When an adsorbed W3 cluster on fully passivated Si(100)-(2×1) with one Si–OH and one Si–H bond per dimer and every OH on the same side of the dimer row (most stable isomer identified, with any surface reaction) is calculated with r2SCAN+rVV10 (remark: this method missed its lab check; may include a change of the surface itself; an atom lies within the surface; includes the cost of raising sunken adatoms to the surface; it reacts with the surface, and a lower structure may well be missing), the E_b/n relative to isolated adatoms (positive = attractive) is 0.45 eV.
We ran rev-vdW-DF2 on 5-atom niobium cluster on an unsupported MoS₂ monolayer with one out of 16 upper-layer S atoms missing (lowest total energy among the structures sampled, no cluster-surface reaction) (remark: the same calculation in r2SCAN+rVV10 missed its lab check; each separated part has a vacancy of its own; rests on an intact structure that is metastable against reacting with the surface) and found that its E_b/n relative to isolated adatoms (positive = attractive) is -0.40 eV, its ΔE for detaching one adatom to infinite separation on the surface is -0.34 eV and its energy cost of dividing into two surface-bound clusters with 3 and 2 atoms is 0.20 eV.